O vacancy with added N near the amorphous ZrO₂/amorphous Al₂O₃ interface, 0.1 angstroms inside the Al₂O₃ (amorphous) from interface 1; HSE06 (remark: one site in one model; includes a wider rearrangement of the stack; a lower structure may be missing; the passivant doesn't stay bonded at the defect; an unsure charge correction; its depth differs with its charge; not checked against measurements); N binding energy with EF at the valence band edge of a-ZrO₂ (free-atom reference, positive = bound) 5.14 eV
O vacancy with added N near the amorphous ZrO₂/amorphous SiO₂ interface, 1.2 angstroms inside the ZrO₂ (amorphous) from interface 1; HISS (remark: one site in one model; the defect moves or rebonds away from this site; a lower structure may be missing; includes a wider rearrangement of the stack; an unsure charge correction; not checked against measurements); N binding energy with EF at the valence band edge of a-ZrO₂ (free-atom reference, positive = bound) 10.05 eV; dissociation energy for release of a free N atom, EF at midgap of a-ZrO₂ 1.99 eV
O vacancy with added N near the amorphous HfO₂/amorphous Al₂O₃ interface, 0.1 angstroms inside the Al₂O₃ (amorphous) from interface 1; r2SCAN (remark: one site in one model; a nearby site is lower; a lower state of another sort isn't counted; not checked against measurements); dissociation energy for release of a free N atom, defect charge q = +1 in both initial and final states 5.26 eV
V_O + N near the interface of o-HfO₂(100) on amorphous SiO₂, d = 0.3 Å from interface 1, in the o-HfO₂ region; HISS (remark: one site in one model; includes a wider rearrangement of the stack; not checked against measurements); dissociation energy for release of a free N atom, defect charge q = +2 in both initial and final states 1.66 eV; dissociation energy for release of a free N atom, defect charge q = +1 in both initial and final states 4.24 eV